## one H2 molecule on free-standing graphene with a divacancy whose 4 rim atoms each carry one H
r²SCAN+rVV10 results
ZPE correction (permeation TS minus free-gas reference): 0.168 eV